Computed values

We ran r²SCAN+rVV10 on CrSCl in Pmmn (remark: the magnetic order is undecided) and found that its maximum atomic magnetic moment μ_max is 2.76 μ_B, its magnetization is 0.58 T and its FM stabilisation energy against the most favourable competing order is 0.0 meV per magnetic atom.
We ran r2SCAN on the C_i defect in Cd4ZnO5 in R3m and found that its binding energy Eb of one inserted C atom is -1.53 eV, its lattice volume expansion due to a single carbon interstitial is 10.4 Å^3 and its change in the cell's net magnetic moment due to a single carbon interstitial is 0.00 μ_B.